Calculated properties

Calculations on tetragonal CuCoCrO4 in P4_122, No. 91 (for T = 300 K) with r2SCAN+U yield a frequency below which heat is carried (50%) of 58 cm-1 and a frequency below which heat is carried (90%) of 277 cm-1.
Calculations on tetragonal La2NHTe in I-4m2, No. 119 (for T = 600 K) with r2SCAN yield a frequency below which heat is carried (50%) of 59 cm-1 and a frequency below which heat is carried (90%) of 123 cm-1.
Calculations on orthorhombic Sr2AgF8 in Immm, No. 71 (for T = 300 K) with r2SCAN yield a frequency below which heat is carried (50%) of 59 cm-1 and a frequency below which heat is carried (90%) of 227 cm-1.
Calculations on orthorhombic BaThBr6 in Pmma, No. 51 (for T = 300 K) with r2SCAN+rVV10 yield a frequency below which heat is carried (50%) of 24 cm-1 and a frequency below which heat is carried (90%) of 86 cm-1.
Calculations on apatite-type Sr10(PO4)6S (for T = 300 K) with r2SCAN yield a frequency below which heat is carried (50%) of 59 cm-1 and a frequency below which heat is carried (90%) of 153 cm-1.
Calculations on orthorhombic BaCu2O3 in Cmmm, No. 65 (for T = 300 K) with r2SCAN yield a frequency below which heat is carried (50%) of 58 cm-1 and a frequency below which heat is carried (90%) of 232 cm-1.
With r2SCAN, we obtain for monoclinic Ag2MnCr2S6 in C2/m, No. 12 (for T = 300 K) a frequency below which heat is carried (50%) of 103 cm-1 and a frequency below which heat is carried (90%) of 191 cm-1.
Calculations on rhombohedral cobalt(II) carbonate (CoCO3) in R-3c, No. 167 (for T = 300 K) with r2SCAN+U yield a frequency below which heat is carried (50%) of 109 cm-1 and a frequency below which heat is carried (90%) of 233 cm-1.
Calculations on monoclinic Ba2TaN3 in C2/c, No. 15 (for T = 600 K) with r2SCAN yield a frequency below which heat is carried (50%) of 43 cm-1 and a frequency below which heat is carried (90%) of 694 cm-1.
With r2SCAN, we obtain for monoclinic BEL (La2Be2O5) in C2/c, No. 15 (for T = 300 K) a frequency below which heat is carried (50%) of 106 cm-1 and a frequency below which heat is carried (90%) of 486 cm-1.
With r2SCAN, we obtain for double half-Heusler Ti2Ni2InSb (for T = 300 K) a frequency below which heat is carried (50%) of 68 cm-1 and a frequency below which heat is carried (90%) of 110 cm-1.
Calculations on orthorhombic Ca2NbO3N in Cmc2_1, No. 36 (for T = 600 K) with r2SCAN yield a frequency below which heat is carried (50%) of 71 cm-1 and a frequency below which heat is carried (90%) of 316 cm-1.
Calculations on triclinic CuGaI3Br in P1, No. 1 (for T = 300 K) with r2SCAN+rVV10 yield a frequency below which heat is carried (50%) of 24 cm-1 and a frequency below which heat is carried (90%) of 52 cm-1.
With r2SCAN, we obtain for cubic MgMnCr4Se8 in F-43m, No. 216 (for T = 300 K) a frequency below which heat is carried (50%) of 48 cm-1 and a frequency below which heat is carried (90%) of 99 cm-1.
Calculations on monoclinic Nb2PtSe2S4 in C2/m, No. 12 (for T = 600 K) with r2SCAN+rVV10 yield a frequency below which heat is carried (50%) of 48 cm-1 and a frequency below which heat is carried (90%) of 172 cm-1.
With r2SCAN, we obtain for SrSi7N10 in Pc (at 600 K) a frequency below which heat is carried (50%) of 299 cm-1 and a frequency below which heat is carried (90%) of 606 cm-1.
Calculations on BaGd2S4 in Pnma (at 600 K) with r2SCAN+rVV10 yield a frequency below which heat is carried (50%) of 42 cm-1 and a frequency below which heat is carried (90%) of 102 cm-1.
With r2SCAN, we obtain for Ba3TeO6 in R-3 (at 600 K) a frequency below which heat is carried (50%) of 36 cm-1 and a frequency below which heat is carried (90%) of 106 cm-1.
Calculations on orthorhombic CsGdZnSe3 in Cmcm, No. 63 (for T = 600 K) with r2SCAN+rVV10 yield a frequency below which heat is carried (50%) of 38 cm-1 and a frequency below which heat is carried (90%) of 104 cm-1.
With r2SCAN, we obtain for monoclinic Ca2MgRuO6 in P2_1/c, No. 14 (for T = 600 K) a frequency below which heat is carried (50%) of 85 cm-1 and a frequency below which heat is carried (90%) of 234 cm-1.
With r2SCAN, we obtain for tetragonal Hf2Ge in I4/mcm, No. 140 (for T = 300 K) a frequency below which heat is carried (50%) of 70 cm-1 and a frequency below which heat is carried (90%) of 129 cm-1.
Calculations on B1 lutetium mononitride (for T = 300 K) with r2SCAN yield a frequency below which heat is carried (50%) of 118 cm-1 and a frequency below which heat is carried (90%) of 200 cm-1.
With r2SCAN, we obtain for benitoite (BaTiSi3O9) (for T = 300 K) a frequency below which heat is carried (50%) of 78 cm-1 and a frequency below which heat is carried (90%) of 337 cm-1.
Calculations on D024 TiPd3 in P6_3/mmc, No. 194 (for T = 300 K) with r2SCAN yield a frequency below which heat is carried (50%) of 77 cm-1 and a frequency below which heat is carried (90%) of 158 cm-1.